DFT results

Formula  Symmetry  System  experimental value  Theory  Remark  Result
NiAuSn2  P21/m  -  -  HSE12s  -  average DOS within approximately ±0.2 eV of the Fermi level 0.266 states/eV per atom
Ti$_2$GeN  P6$_3$/mmc, #194  shear strain of +6.75% between the [0001] and [1$\bar{1}$00] directions  -  DFT-PBEsol  -  average DOS within approximately ±0.2 eV of the Fermi level 0.520 states/eV per atom; strain energy 23.43 meV/atom; shear stress component 8.885 GPa
UAg$_2$Si$_2$  P4/nmm, #129  -  -  DFT (r2SCAN)  -  average DOS within approximately ±0.2 eV of the Fermi level 0.536 states/eV per atom; DOS spin polarization near E$_F$ 34.79 %; maximum spin magnetic moment on a single atom 2.601 μ_B
SnBiS  C2/m, #12  3 GPa  -  DFT (r2SCAN)  -  average DOS within approximately ±0.2 eV of the Fermi level 0.207 states/eV per atom
Ti$_3$MoAl$_2$  Cmmm, #65  lattice parameters set to Ti$_3$MoGa$_2$ values  -  DFT (r2SCAN)  -  average DOS within approximately ±0.2 eV of the Fermi level 0.404 states/eV per atom; Voigt–Reuss–Hill shear modulus 66.03 GPa; Young's modulus E in the Hill approximation 173.4 GPa; Hill-averaged Poisson ratio 0.313; polycrystalline longitudinal sound velocity 6.821 km/s; shear sound speed (polycrystalline) 3.560 km/s
W2TiSe6  P-6m2  on the lattice of W2TiS6  -  r2SCAN+rVV10  -  average DOS within approximately ±0.2 eV of the Fermi level 0.141 states/eV per atom
Hf$_2$In$_2$C  R$\bar{3}$m, #166  +3% isotropic strain within the (0001) plane  -  hybrid DFT (HSE06)  -  average DOS within approximately ±0.2 eV of the Fermi level 0.287 states/eV per atom; strain energy 26.95 meV/atom; mean in-plane stress (negative in compression) 7.005 GPa
Sc$_3$Au$_2$In  P4/mmm, #123  -  -  DFT (LDA)  -  average DOS within approximately ±0.2 eV of the Fermi level 0.772 states/eV per atom
Sc$_5$Ag$_4$In  P4/mmm, #123  +2.25% isotropic strain within the (001) plane  -  TPSS  -  average DOS within approximately ±0.2 eV of the Fermi level 0.927 states/eV per atom
Ba$_2$InSbP  P2$_1$/m, #11  0.5 GPa  -  hybrid DFT (HSE06)  -  average DOS within approximately ±0.2 eV of the Fermi level 0.344 states/eV per atom
TiW$_2$NiSi$_4$  Pm, #6  [010] axis strained by +2.4%, remaining dimensions unchanged  -  r2SCAN+rVV10  -  average DOS within approximately ±0.2 eV of the Fermi level 0.621 states/eV per atom; strain energy 6.232 meV/atom; applied uniaxial stress (σ > 0 for tension) 5.931 GPa
Ti$_5$Cu$_3$  P4/mmm, #123  -  -  DFT (r2SCAN)  -  average DOS within approximately ±0.2 eV of the Fermi level 0.795 states/eV per atom; Voigt–Reuss–Hill shear modulus 50.12 GPa; Young's modulus E in the Hill approximation 133.8 GPa; elastic constant C$_{11}$ 197.3 GPa; elastic constant C$_{12}$ 80.34 GPa; elastic constant C$_{13}$ 124.6 GPa
ScTa$_2$Ga$_4$  I4/mmm, #139  -1.5% isotropic strain within the (001) plane  -  DFT-PBEsol  -  average DOS within approximately ±0.2 eV of the Fermi level 0.379 states/eV per atom; strain energy 7.265 meV/atom; mean in-plane stress (negative in compression) -4.631 GPa
Mn$_3$FePd$_4$  P2/m, #10  +1% isotropic strain within the (001) plane  -  DFT (r2SCAN)  -  average DOS within approximately ±0.2 eV of the Fermi level 0.506 states/eV per atom; DOS spin polarization near E$_F$ -54.05 %; maximum spin magnetic moment on a single atom 4.075 μ_B
hexagonal tungsten carbide  -  (11$\bar{2}$0)-plane biaxial strain: +1.5%, cell clamped out of plane  -  DFT (LDA)  -  average DOS within approximately ±0.2 eV of the Fermi level 0.148 states/eV per atom; strain energy 14.59 meV/atom; mean in-plane stress (negative in compression) 15.09 GPa
NbRuCoPt  Pmmm  +1.5% biaxial strain in the (001) plane  -  SCAN  -  average DOS within approximately ±0.2 eV of the Fermi level 0.584 states/eV per atom; average v$_F$ 4.095 10⁵ m/s
NbIr$_3$  P6$_3$/mmc, #194  -  -  DFT (r2SCAN)  -  average DOS within approximately ±0.2 eV of the Fermi level 0.355 states/eV per atom; Voigt–Reuss–Hill shear modulus 200.7 GPa; Young's modulus E in the Hill approximation 502.7 GPa; elastic constant C$_{11}$ 622.7 GPa; elastic constant C$_{12}$ 200.3 GPa; elastic constant C$_{13}$ 180.1 GPa
Heusler MnCo$_2$Sn  -  +1% strain applied along the [110] axis  unstrained MnCo2Sn (L2_1, Fm-3m): ordered moment = 4 μB (for Mn)  DFT-PBEsol  -  average DOS within approximately ±0.2 eV of the Fermi level 0.330 states/eV per atom; average v$_F$ 5.322 10⁵ m/s; DOS spin polarization near E$_F$ 80.83 %; maximum spin magnetic moment on a single atom 3.136 μ_B; MAE per atom (> 0 for easy axis) 0.004 meV/atom; uniaxial magnetocrystalline anisotropy constant K$_u$ (positive for easy axis) 0.052 MJ/m³
Ru$_6$PtNi$_2$  P$\bar{3}$m1, #164  -  -  r2SCAN+SOC  -  average DOS within approximately ±0.2 eV of the Fermi level 1.234 states/eV per atom
Mg$_6$SnAl  P4/mmm, #123  -  -  DFT (LDA)  -  average DOS within approximately ±0.2 eV of the Fermi level 0.409 states/eV per atom; Voigt–Reuss–Hill shear modulus 26.06 GPa; Young's modulus E in the Hill approximation 66.98 GPa; elastic constant C$_{11}$ 88.25 GPa; elastic constant C$_{12}$ 30.09 GPa; elastic constant C$_{13}$ 34.79 GPa
Mg$_2$HfIn  P4/mmm, #123  -  -  DFT (r2SCAN)  -  average DOS within approximately ±0.2 eV of the Fermi level 0.406 states/eV per atom; average v$_F$ 5.566 10⁵ m/s
IrNi6Cu  P4/mmm  -  -  HSE12  -  average DOS within approximately ±0.2 eV of the Fermi level 0.203 states/eV per atom; DOS spin polarization near E$_F$ 0.05 %; maximum spin magnetic moment on a single atom 1.049 μ_B
NiAgCu2  P2/m  -  -  SCAN  -  average DOS within approximately ±0.2 eV of the Fermi level 0.487 states/eV per atom; average v$_F$ 5.281 10⁵ m/s
Hf3InO  Cmcm  -  -  DFT (LDA)  -  average DOS within approximately ±0.2 eV of the Fermi level 0.465 states/eV per atom
InGaAsSb  P3m1, #156  lattice parameters set to InGaPSb values  -  r2SCAN+SOC  -  average DOS within approximately ±0.2 eV of the Fermi level 0.067 states/eV per atom
Mo4AgGeC2  P-6m2  -  -  WC  -  average DOS within approximately ±0.2 eV of the Fermi level 0.553 states/eV per atom
InGa$_3$N$_3$Sb  Cm, #8  -  -  DFT-PBEsol  -  average DOS within approximately ±0.2 eV of the Fermi level 0.469 states/eV per atom
LaSc2Si4  Immm  -1.5% biaxial strain in the (001) plane  -  rSCAN  -  average DOS within approximately ±0.2 eV of the Fermi level 0.409 states/eV per atom
Re$_5$Si  Cmmm, #65  lattice parameters set to Re$_5$Ga values  -  optB88-vdW  -  average DOS within approximately ±0.2 eV of the Fermi level 1.053 states/eV per atom
Ru2PtNiN  P4/mmm  at 10 GPa  -  hybrid DFT (HSE06)  -  average DOS within approximately ±0.2 eV of the Fermi level 0.611 states/eV per atom; Voigt–Reuss–Hill shear modulus 124.3 GPa; Young's modulus E in the Hill approximation 332.7 GPa; elastic constant C$_{11}$ 619.1 GPa; elastic constant C$_{12}$ 223.4 GPa; elastic constant C$_{13}$ 238.7 GPa
Mo$_6$RhPd  Pm$\bar{3}$, #200  -  -  rev-vdW-DF2  -  average DOS within approximately ±0.2 eV of the Fermi level 1.178 states/eV per atom
RuPt$_4$NiSi$_4$  Amm2, #38  -  -  DFT (LDA)  doubtful  average DOS within approximately ±0.2 eV of the Fermi level 0.413 states/eV per atom